First-principles data

- Cu2MgTiSe4 [#121]: r²SCAN me* 1.00 m₀
- YVO4 [Cmcm]: r²SCAN me* 1.50 m₀
- Tl3BiI4Br2 [#5]: r²SCAN+rVV10 me* 0.65 m₀
- SrPbF4 [#123]: r²SCAN me* 0.52 m₀
- Rb3UNp3S8 [#166]: r²SCAN+rVV10 me* 9.00 m₀
- SrMgAsBr [#166]: r²SCAN+rVV10 me* 0.42 m₀
- RaHfF6 [R-3m]: r²SCAN me* 0.74 m₀
- Ba2Cu2Se2S [#12]: r²SCAN+rVV10 me* 0.51 m₀
- Li4OsTcO6 [C2]: r²SCAN me* 17.00 m₀
- NaAgZrCl6 [#163]: r²SCAN+rVV10 me* 5.50 m₀
- C15H15IN2O4 [#9]: r²SCAN+rVV10 me* 28.00 m₀
- Au(O2)F [#20]: r²SCAN+rVV10 me* 1.10 m₀
- Ti2RuPdSb2 [#122]: r²SCAN me* 1.50 m₀
- beta-CsPbBr3: r²SCAN+rVV10 me* 0.25 m₀
- C12H19Cl3O2 [#4]: r²SCAN+rVV10 me* 12.00 m₀
- Ca4SiBr4 [#12]: r²SCAN+rVV10 me* 0.51 m₀
- C14H9CuNO5 [#4]: r²SCAN+rVV10 me* 34.00 m₀
- K2BeSnF6 [#1]: r²SCAN me* 1.70 m₀
- Y(NH3)(BH4)3 [#36]: r²SCAN+rVV10 me* 0.95 m₀
- Ag(BF4)2 [C2/m]: r²SCAN+rVV10 me* 12.00 m₀
- Na3Bi2ScS6 [#12]: r²SCAN me* 0.59 m₀
- Cs3Tm2BiTe6 [#12]: r²SCAN+rVV10 me* 0.61 m₀
- RaV2(P2O7)2 [P-1]: r²SCAN+U me* 16.00 m₀
- KAsBr3 [#12]: r²SCAN+rVV10 me* 3.10 m₀